Simulation summary

formula	symmetry	system	theory	E_strain [meV/atom]	uniaxial stress (+ tensile, − compressive) [GPa]
ordered Al0.5In0.5N	R-3m	+0.75% uniaxial strain along [0001]	GGA-PBE	0.785	3.100